Computed values

Cu2GeO3 (space group Cc), (010) surface, 15.9 Å film | WC (remark: doubtful: it includes the strain energy of another functional's geometry) | surface energy 0.7 J/m2